HfTi2Cr (space group Immm) / DFT (r2SCAN) / lowest optical phonon at the zone centre (negative if imaginary): 75.48 cm⁻¹
C15 LaRh2 (space group Fd-3m) / DFT (r2SCAN) / lowest optical phonon at the zone centre (negative if imaginary): 64.25 cm⁻¹
MgPt2In (space group P4/mmm) / DFT (PBEsol) / lowest optical phonon at the zone centre (negative if imaginary): 88.23 cm⁻¹ / resistivity from phonons at 300 K (in the basal plane): 5.001 μΩ cm / resistivity from phonons at 300 K (along c): 2.449 μΩ cm / electron-phonon coupling constant λ: 0.162 / electrons' mean free path at 300 K: 35.83 nm
MgPd2Sn (space group Fm-3m) / PET-OMat-S (machine-learned potential) / lowest optical phonon at the zone centre (negative if imaginary): 88.59 cm⁻¹
VTa2NbC4 (space group Cmmm) / PET-MAD-S 1.6 (machine-learned potential) / lowest optical phonon at the zone centre (negative if imaginary): 58.30 cm⁻¹
Al6AsSb5 (space group Pmm2) / DFT (PBEsol) / lowest optical phonon at the zone centre (negative if imaginary): 47.98 cm⁻¹
ZrV2NbN4 (space group P4/mmm) / SevenNet-0 (machine-learned potential) (remark: not the ground state) / lowest optical phonon at the zone centre (negative if imaginary): -52.90 cm⁻¹
FePt2Ni (space group P4/mmm), -0.75% [001] uniaxial strain / HSEsol / lowest optical phonon at the zone centre (negative if imaginary): 110.7 cm⁻¹
VOCl2Br (space group C2/m), fixed TaOCl2Br cell / PET-OMAD-S+D3(BJ) (machine-learned potential) / lowest optical phonon at the zone centre (negative if imaginary): -631.1 cm⁻¹
Tl2MoO2S2 (space group C2/c) / hybrid DFT (HSE06) / lowest optical phonon at the zone centre (negative if imaginary): 21.04 cm⁻¹
Mg4YSc3Ir2 (space group Amm2), -2.25% (010) biaxial strain / DFT (PBEsol) / lowest optical phonon at the zone centre (negative if imaginary): 85.92 cm⁻¹
PdNi2Sn4 (space group R-3m), at a pressure of 12 GPa / MACE-MPA-0 (machine-learned potential) / lowest optical phonon at the zone centre (negative if imaginary): 90.27 cm⁻¹